DFT results

Q: What does PET-MAD-S 1.6 (machine-learned potential) give for LiSr$_{2}$CuAs$_{2}$ in P$\bar{6}$m2, #187?
A: The modulus of rigidity (Hill average) is 40.08 GPa, the modulus of elasticity (Hill average) is 95.01 GPa, the elastic stiffness coefficient c$_{11}$ is 117.2 GPa, the elastic stiffness coefficient c$_{12}$ is 22.26 GPa, the elastic stiffness coefficient c$_{13}$ is 24.47 GPa and the elastic stiffness coefficient c$_{33}$ is 81.36 GPa.

Task: estimate the r2SCAN result for LaHgAsO in P4/nmm, #129.
Answer: E$_{form}$ -1.83 eV atom⁻¹

Task: estimate the PBEsol result for NbAu2Zn3 in P4/mmm.
Answer: calculated E$_{g}$ 0.00 eV

Task: estimate the PET-OMat-S (machine-learned potential) result for Ga$_{3}$AlPSb$_{3}$ in Cm, #8 ((010) biaxial strain, ε$_{∥}$ = +2%, ε$_{⊥}$ = 0).
Answer: total energy per atom referenced to zero strain 8.149 meV atom⁻¹ and mean biaxial stress (tension positive) 2.267 GPa

Q: What does PBEsol give for Ba$_{2}$AgAuSb$_{2}$ in P$\bar{6}$m2, #187 (remark: without LO-TO splitting)?
A: The maximum zone-center phonon frequency (no LO-TO splitting) is 155 cm⁻¹.

Task: estimate the MACE-MPA-0 (machine-learned potential) result for GeSi3 in I-42d (+1.5% uniaxial strain along [100]).
Answer: total energy per atom referenced to zero strain 1.232 meV atom⁻¹ and uniaxial stress (tension positive) 1.272 GPa

Task: estimate the WC result for ZnYAl4 in P-3m1 (on the lattice of MgYAl4).
Answer: density of states within about 0.4 eV of the Fermi energy 0.480 states/eV per atom

Q: What does PBEsol give for ZnAl$_{2}$SeTe$_{3}$ in P1, #1 (remark: doubtful)?
A: The hole conductivity effective mass (directional harmonic mean) is 0.308 m_e.

Task: estimate the PET-OMat-S+D3(BJ) (machine-learned potential) result for ZrS$_{2}$ in P6$_{3}$mc, #186.
Answer: frequency of the lowest Γ-point optical mode (negative values denote imaginary frequencies) 29.68 cm⁻¹

Q: What does MACE-MPA-0 (machine-learned potential) give for Rb$_{4}$RuO$_{4}$ in C2/m, #12?
A: The frequency of the lowest Γ-point optical mode (negative values denote imaginary frequencies) is 71.30 cm⁻¹.

Task: estimate the MACE-MPA-0 (machine-learned potential) result for MgHg$_{4}$STe$_{4}$ in Imm2, #44 (-2% axial strain in the [001] direction) (remark: without LO-TO splitting).
Answer: maximum zone-center phonon frequency (no LO-TO splitting) 255 cm⁻¹

Q: What does PET-OMAD-S (machine-learned potential) give for TiAgAl$_{6}$ in P4/mmm, #123 (remark: without LO-TO splitting)?
A: The maximum zone-center phonon frequency (no LO-TO splitting) is 341 cm⁻¹.